Calculated properties

DFT (PBEsol) gives SnReS3Se in P3m1, no. 156 a calculated energy gap of 0.00 eV.
DFT (PBE) gives ZrTi3Si3Ge in Pm, no. 6 (+1.6% (001) biaxial strain) a calculated energy gap of 0.00 eV.